DFT results

RuPtO4 (P21/c), neutral B interstitial, 24-atom cell, from the pure elements / optB88-vdW (remark: doubtful: it includes the strain energy of another functional's geometry) / formation enthalpy -0.69 eV
Cd3AsCl2Br (Pm), neutral Br vacancy, 28-atom cell, from the pure elements / r2SCAN+D4 (remark: doubtful: it includes the strain energy of another functional's geometry) / formation enthalpy 3.78 eV
Cu2HgSnTe4 (I-42m), Se substituting for Hg, 1 in 4 / PBE0 / calculated maximum gap around the Fermi energy 1.205 eV / calculated HOMO-LUMO energy gap ΔE_HL 1.205 eV
Bi3Te4 (R-3m), isolated sheet, 1-layer slab / r2SCAN+D3(BJ) / mean NN distance 3.096 Å / geometric thickness (center to center of the outermost atoms) 10.79 Å / lattice parameter along the a axis 4.540 Å
Ta5MoN6 (P-6) / PET-OMAD-S (machine-learned potential) / E_form -1.17 eV atom⁻¹
Y3PdAl5 (P-62m), (10-10) surface, t_film = 12.1 Å / r²SCAN / DOS within ~0.2 eV of E_F 0.632 states/eV per atom
Ca6Pt5Au (Immm), (0 0 1) surface, t_film = 22.0 Å / r²SCAN / calculated VBM–CBM gap 0.00 eV
SrCaZnP2 (Cmc21), substitutional barium impurity at the strontium site (Ba_Sr), substituted fraction x = 1/6 / SOGGA11 / calculated maximum gap around the Fermi energy 0.978 eV / calculated HOMO-LUMO energy gap ΔE_HL 0.978 eV
Ti2TaGe6 (C222) / HISS / DOS within ~0.2 eV of E_F 0.252 states/eV per atom
Y8C3NS4 (R-3m) / mBEEF / DOS within ~0.4 eV of E_F 0.146 states/eV per atom
La2Cu2P3 (P-1), neutral La vacancy (10-fold site), 28-atom cell, from the pure elements / PET-OMat-S (machine-learned potential) / formation enthalpy 4.64 eV
SnGeS2Se2 (P21/m) / rVV10 / volume per atom 23.7 Å³/atom
Y7AuO12 (C2/c), large pair separation / r2SCAN+D3(BJ) / net μ_spin per cell 4 Bohr magnetons / highest spin magnetic moment among all atomic sites 0.879 Bohr magnetons
Ru2AlP (Cmcm), (1 0 0) surface, t_film = 6.1 Å / HSE06 (remark: doubtful) / DOS within ~0.2 eV of E_F 0.439 states/eV per atom
KMnSb (P4/nmm) / PBEsol+DMFT (remark: not the ground state) / maximum dynamically screened moment of a d shell in the paramagnetic state 3.833 Bohr magnetons / maximum equal-time d-shell moment 3.928 Bohr magnetons
W2Se3Te (P-6m2), neutral tungsten monovacancy (V_W) (site 3 of 3), 36 atoms per supercell, pure elements as reference / rVV10 (remark: doubtful) / formation enthalpy 4.06 eV
MnIr2Ga (Fm-3m), Fe substituting for Mn, 1 in 8 / r²SCAN / DOS within ~0.4 eV of E_F 0.458 states/eV per atom / spin polarization near the Fermi level 82.05 % / net μ_spin per cell 33.78 Bohr magnetons / highest spin magnetic moment among all atomic sites 3.763 Bohr magnetons
Sr6Sn2O (P21/c), neutral strontium monovacancy (V_Sr) (site 2 of 3), 36-atom supercell / HSE06 (remark: doubtful) / net μ_spin per cell 2 Bohr magnetons
Nb4MoSi3 (C2/c) / r2SCAN+rVV10 / DOS within ~0.4 eV of E_F 0.550 states/eV per atom
Cd2SSe (Pmm2), neutral selenium monovacancy (V_Se) (site 1 of 3), 32-atom supercell / r²SCAN / average nearest-neighbor outward relaxation at the defect site -0.306 Å / largest atomic shift in the host crystal 0.826 Å
Ni2AgIn2, (11-20)-oriented slab, approximately 9 Å thick, with Au on the outermost Ag sites / BEEF-vdW / WF 4.58 eV
Hf2RhNiCu2Al2 (P-4m2), neutral Hf-on-Rh antisite, 32-atom cell / PBEsol / DOS within ~0.4 eV of E_F 0.576 states/eV per atom
Pd5InGe (P4/mmm), substitutional silver impurity at the palladium site (Ag_Pd) (12-fold site), substituted fraction x = 1/20 / HSE06 / energy of substitution 0.44 eV
Hf2RhAu3 (P4mm), (110) surface, 4.9 Å film / TM (remark: doubtful: it includes the strain energy of another functional's geometry) / specific surface energy 1.76 J m-2
SrLa5In4 (P4/mmm), (1 1 0) surface, t_film = 5.5 Å / PBEsol / WF 2.98 eV
Hf4IrAs (P4/mcc), (101) surface, 4.2 Å film / LDA / WF 4.08 eV
Sc3C2 (P-3m1), neutral scandium monovacancy (V_Sc) (3-fold site), 35-atom supercell / PBEsol / DOS within ~0.4 eV of E_F 0.495 states/eV per atom
InGaAsSb (Cm), (010) surface, 4.3 Å film / LDA (remark: doubtful: it includes the strain energy of another functional's geometry) / specific surface energy 0.49 J m-2
InGa5AlP7 (Imm2), neutral gallium monovacancy (V_Ga) (site 1 of 5), 28-atom supercell / HSE06 / calculated maximum gap around the Fermi energy 1.850 eV / calculated HOMO-LUMO energy gap ΔE_HL 0.000 eV
SnGe4Se4Te (R3m), (11-20) surface, t_film = 8.0 Å / HISS / E_vac − E_VBM 5.37 eV
Th3P4-type Th3As4, substitutional yttrium impurity at the thorium site (Y_Th), substituted fraction x = 1/12 / SevenNet-0 (machine-learned potential) / energy of substitution 0.12 eV
Ta3NbV (C2/m), (0 1 0) surface, t_film = 4.5 Å / PBEsol / DOS within ~0.2 eV of E_F 1.463 states/eV per atom